Computed values

one Rh atom on free-standing pristine monolayer GaSe, at the transition state for passing through / r2SCAN+rVV10 / deformation energy of the sheet: 2.55 eV
W adatom on a free-standing 1H-WSe₂ monolayer containing a single top-layer Se vacancy, at the transition state for passing through / r2SCAN+rVV10 / deformation energy of the sheet: 2.65 eV
lone copper adatom on suspended monolayer 1H-MoSe₂ with one Mo and three of its coordinating Se atoms missing, cut from the upper surface, at the transition state for passing through / r2SCAN+rVV10 / deformation energy of the sheet: 0.72 eV
isolated Sr atom on a suspended pristine 1H-MoTe₂ monolayer, at the transition state for passing through / r2SCAN+rVV10 / deformation energy of the sheet: 5.38 eV
single copper adatom on suspended monolayer PtS₂ (1T polytype) without defects, at the transition state for passing through / r2SCAN+rVV10 / deformation energy of the sheet: 4.64 eV
isolated Ta atom on substrate-free 1T-SnS₂ single layer with a cross-layer S vacancy pair on nearest-neighbour top and bottom sites, at the transition state for passing through / r2SCAN+rVV10 / deformation energy of the sheet: 6.03 eV
one ruthenium atom on free-standing monolayer 1H-TaS₂ with oxygen in place of one sulfur of the upper face, at the transition state for passing through / rev-vdW-DF2 / deformation energy of the sheet: 3.73 eV
one K atom on free-standing monolayer 1H-WSe2 with two Se vacancies, one in each face and as close as they can be, at the transition state for passing through / r2SCAN+rVV10 (remark: the top is a crossing of two electronic states; the highest hop lies on one face, not in the crossing) / deformation energy of the sheet: 6.13 eV
single Rh atom on freestanding h-BN monolayer with a 21.8° tilt grain boundary of pentagon-heptagon (5-7) pairs containing B-B bonds, at the transition state for passing through / r2SCAN+rVV10 / deformation energy of the sheet: 6.85 eV
one Ti atom on a free-standing trigonal-prismatic (1H) WSe₂ monolayer lacking one Se atom in the upper face and the Se atom directly beneath it, at the transition state for passing through / r2SCAN+rVV10 / deformation energy of the sheet: 3.93 eV
one H atom on free-standing monolayer h-BN with a four-atom hole (one N and its three neighbours) whose 6 rim atoms are replaced by O, at the transition state for passing through / r2SCAN+rVV10 / sheet deformation energy: 0.00 eV / net magnetic moment: 1 μ_B
one Co atom on free-standing monolayer GaSe with one Se vacancy in the upper face, at the transition state for passing through / r2SCAN+rVV10 / deformation energy of the sheet: 0.70 eV